DFT (r2SCAN) predicts that In2NSb in Pmn2_1, No. 31 has a volume of 22.5 A^3/atom.

DFT-PBE gives Cr4GaAlC2 in P-6m2, No. 187 a volume of 11.1 A^3/atom.